Computed values

V_Ni^0 in MgNiO3 in R-3, no. 148 (simulation box of 40 atoms) was studied in HSE06 hybrid DFT (remark: doubtful: the cell's symmetry or starting geometry may have kept it from a lower structure), where its calculated widest gap near the Fermi level equals 0.648 eV and its calculated gap between filled and empty levels equals 0.322 eV.
Pb_Si in magnesium metasilicate ilmenite (1-in-8 replacement) was studied in PBEsol+D3, where its calculated widest gap near the Fermi level equals 3.362 eV and its calculated gap between filled and empty levels equals 3.362 eV. As measured, undoped MgSiO3 (enstatite, Pbca) has a band gap of 8.8 eV (300 K, normal-incidence specular reflectance).
Ge substituting for Si in Ba2SiSe4 in P21/m (1 in 4) was studied in DFT (PBEsol), where its calculated widest gap near the Fermi level equals 1.773 eV and its calculated gap between filled and empty levels equals 1.773 eV.
Within HSE06 hybrid DFT, orthorhombic YTiO3 is found to have a calculated widest gap near the Fermi level of 2.875 eV and a calculated gap between filled and empty levels of 2.093 eV. Experiment gives it a band gap of 1.0 eV (orthorhombic perovskite, Mott gap).